formula, symmetry, system, functional, remark, result
WCl5 on Si-terminated tetragonal WSi2(112) with 5.6 preadsorbed I atoms per nm², -, 1.24 nm² surface supercell, rev-vdW-DF2, "this method missed its lab check on clean surfaces; the surface itself rearranges; the layer rearranges into a higher form than its reference, and a lower one may exist; the layer has a lower arrangement that the search missed; may include a further rebuilding of the surface", binding energy to the surface (negative if bound) -0.54 eV
intermetallic AuAl2, #225, "V_Au–S complex, sulfur with 8 Al in its first coordination shell", r²SCAN, -, d_min(S-Al) 2.75 Å; d(S–V_Au) with the vacancy at the nearest ideal Au site 0.00 Å